DFT results

* Li3SiBO5 in #4: r2SCAN magnetic moment per atom 0.00 μB/atom
* SnH4 in #217: rev-vdW-DF2 magnetic moment per atom 0.00 μB/atom
* Sn3Ge5O12 in R3: r2SCAN magnetic moment per atom 0.00 μB/atom
* PaCoSbAs in P4/nmm: PBE max. atomic moment 0.95 μ_B, μ_0M 0.00 T, magnitude of the spin polarization at the Fermi level 0.0 %, min(E_non-FM) − E_FM -1 meV per magnetic atom
* VCrLiF6 in #163: r2SCAN+U volume 10.6 Å³/atom
* Ti3ScN5 in #8: the RPA on formation and cohesion (on PBEsol's orbitals) RPA cohesive energy 6.03 eV per atom
* Rb2Cr3Mo3S6 in P-6: r2SCAN+rVV10 magnetic moment per atom 0.00 μB/atom
* TaAg2NaTe4 in #111: G₀W₀@r2SCAN, before the exciton theoretical G₀W₀ quasiparticle gap (excitonic effects neglected) 2.18 eV